Calculated properties

Q: What does r2SCAN on r2SCAN+rVV10 geometries give for a surface Ti atom (bonded to 3 O, and to 2 F of the adsorbate; 1.0 Å above the adsorbate-free surface's top heavy atom) beside reacted SF6 (split into F4S (with no bond to the surface) and 2 × F (on Ti)) on (111)-oriented TiN with O on every N site of the next growth layer and H attached to one of every three such O atoms (surface concentration Γ = 1.08 nm⁻²) (remark: an idealized termination; other products may be lower)?
A: The Bader charge of Ti (ground state) is 2.31 e and the Bader charge of Ti (with the core hole, counting its charge) is 1.96 e.

Task: estimate the r2SCAN on r2SCAN+rVV10 geometries result for a surface Ti atom (bonded to 7 Si, and to O of the adsorbate; level with the adsorbate-free surface's top heavy atom; one of 2 alike) beside reacted H2O2 (split into OH (on Ti) and OH (on Si and Ti)) on bare, unpassivated (001) surface of the C54 polymorph of TiSi2 (surface concentration Γ = 0.64 nm⁻²) (remark: the thin slab distorts; the surface is metastable, as it has a lower form; other products may be lower).
Answer: Bader charge of Ti (ground state) 1.35 e, Bader charge of Ti (with the core hole, counting its charge) 0.95 e and range of the initial-state Ti 2p3/2 shifts over the like atoms (highest less lowest) 0.09 eV